Calculated properties

AM05 run on Y3ScIn4 (space group P4/mmm) (remark: doubtful: it includes the strain energy of another functional's geometry) finished: ΔEf = -0.53 eV/atom
HSE06 run on HfSiC2 (space group Pmc21), (010) surface, 18.6 Å film finished: EA = 2.99 eV
HISS run on Ni5In3Sn2 (010) (space group Cmcm), 12.7 Å thin film finished: theoretical VBM–CBM gap = 0.00 eV
r²SCAN run on Pd5Ni (101) (space group P4/mmm), 5.3 Å thin film finished: net spin moment = 0.50 μB/atom
PBEsol run on Cs2ThBr5I (space group I4mm), neutral iodine interstitial (I_{i}), 36-atom simulation cell, with respect to the elemental phases finished: energy of formation = 0.95 eV
SCAN+rVV10 run on Ti5Sn3 (space group P63/mcm), Lu substituting for Ti (8-fold site), 1 in 20 finished: density of states within about 0.4 eV of the Fermi energy = 0.857 states/eV per atom
HSE06 run on Zr2Ti3Ge4 (space group P21/c) (remark: doubtful: it includes the strain energy of another functional's geometry) finished: ΔEf = -0.92 eV/atom
PET-OMat-S (machine-learned potential) run on Cu2ZnSiSe2Te2 (space group C2), substitutional antimony on the tellurium site (Sb_{Te}), 1/12 substitution finished: substitution energy = 0.82 eV
r²SCAN run on Cu2Al (001) (space group I41/amd), 16.7 Å thin film finished: average nearest-neighbor distance ⟨dNN⟩ = 2.557 Å, distance between the top and bottom atomic planes of the slab = 14.83 Å, minimum atomic pair distance r_min = 2.541 Å
optB88-vdW run on LiSrBi (space group Pnma), neutral bismuth interstitial (Bi_{i}), 24 atoms per supercell finished: theoretical highest occupied to lowest unoccupied eigenvalue gap = 0.000 eV
r²SCAN run on CsAsH (space group C2/m) finished: hole conductivity effective mass (directional harmonic mean) = 0.587 m0
PBEsol run on NiAgCu2 (space group R-3m) finished: atomic volume = 12.5 Å³ per atom